DFT results

* a-InGaZnO (In:Ga:Zn = 1:4:1), Ga atom (neighbours O at 1.86, 1.88, 1.90, 2.05 and 2.10 Å; nearest metal Zn at 3.08 Å; 4.56 Å from the defect) at an O vacancy with one H 3.7 Å away (charge 0; as H on metal; the missing O was bonded to 3 Ga; the metals nearest to the vacant site are Ga at 1.5 Å, Zn at 2.1 Å, Ga at 2.6 Å, Ga at 3.1 Å and In at 4.0 Å): r2SCAN meta-GGA (remark: a learned potential made the glass; this form is never the stable one in HSE06) site-projected s spin magnetisation (PAW sphere) 0.001 electrons, α minus β p-electron population in the atom's PAW sphere 0.001 electrons, d-orbital spin population in the atom's PAW sphere 0.001 electrons